Simulation summary

Compound  Case  Functional  Remark  Result
O vacancy with added H and OH near the interface of SiO2 on the polar faces of 4H-SiC  0.9 Å into the amorphous SiO2 from interface 1, the Si face (0001) of 4H-SiC against SiO2  r²SCAN  one site in one model; a lower structure may be missing; not checked against measurements  passivation reaction energy (negative if exothermic) exchanging atoms with H2 molecules and O2 molecules (Fermi level at mid-gap of 4H-SiC) -4.25 eV; passivation reaction energy (negative if exothermic) from H2O (Fermi level at mid-gap of 4H-SiC) -1.76 eV
O vacancy with added H and OH near the interface of GeO2 on Ge(001)  depth in a-GeO2 = 0.4 Å, relative to interface 1  HSE06  one site in one model; a lower structure may be missing; not checked against measurements  passivation reaction energy (negative if exothermic) exchanging atoms with H2 molecules and O2 molecules (Fermi level at mid-gap of Ge) -3.30 eV; passivation reaction energy (negative if exothermic) from H2O (Fermi level at mid-gap of Ge) -0.68 eV